According to rev-vdW-DF2, CH3OH adsorbed on Al/Cu-terminated η2-CuAl(001) (axes b < c < a) has a nearest surface Al distance from adsorbate O of 1.99 Å, a r_max(C–H), adsorbate-internal bonds of 1.10 Å, a C–O bond length in the adsorbate of 1.46 Å and an O–H bond length in the adsorbate of 0.99 Å.